DFT results

Task: estimate the r2SCAN+rVV10 result for polar orthorhombic (Pca21) HfO2 with Y on 6.25% of the cation sites and compensating vacancies on 1.56% of the O sites (clamped to the polar phase's (001) plane at +1% biaxial strain, in its own lowest orientation, one quasi-random Hf30Y2O63 cell).
Answer: effective number of nearest neighbors of Y 6.3, average bond length of Y 2.259 angstrom, effective number of nearest neighbors of Hf 6.6, average bond length of Hf 2.132 angstrom, effective number of nearest neighbors of O 3.4 and average bond length of O 2.136 angstrom

Task: estimate the r2SCAN+rVV10 result for HfO2:(Y,Mo) in the polar Pca2₁ phase, on 6.25% and 3.12% of cation sites respectively (zero stress, one Hf29Y2MoO64 special quasirandom structure (SQS)).
Answer: effective number of nearest neighbors of Y 6.7, average bond length of Y 2.257 angstrom, effective number of nearest neighbors of Hf 6.7, average bond length of Hf 2.131 angstrom, effective number of nearest neighbors of Mo 6.0 and average bond length of Mo 1.958 angstrom

Q: What does r2SCAN+rVV10 give for polar orthorhombic (Pca21) ZrO2 with Y on 6.25% of the cation sites and W on 3.12% of the cation sites (stress-free, one quasi-random Zr29Y2WO64 cell)?
A: The effective number of nearest neighbors of Y is 6.7, the average bond length of Y is 2.263 angstrom, the effective number of nearest neighbors of Zr is 6.7, the average bond length of Zr is 2.146 angstrom, the effective number of nearest neighbors of W is 6.1 and the average bond length of W is 1.964 angstrom.